Simulation summary

Compound  Case  Method  Remark  ¹⁷O C_Q [MHz]
amorphous InGaZnO4 of low density (4.75 g/cm³)  O atom (bonded to 2 Ga and 1 Zn at 1.78 to 1.98 Å), defect-free, quenched sample 7  LAK on r2SCAN geometries  such values missed their lab check; a learned potential made the glass; the sign means little, as η is near 1  -4.27